DFT results

r2SCAN with semicore states predicts that an In atom (bonded to 5 O at 2.05 to 2.24 Å) (the higher in coupling of 2 such) in reduced-density amorphous InGaZnO4 (ρ = 4.75 g cm⁻³) (quenched, defect-free, sample ID 3) (remark: such values missed their lab check, which had only other elements; a learned potential made the glass) has a quadrupole coupling C_Q of ¹¹⁵In of 155 MHz.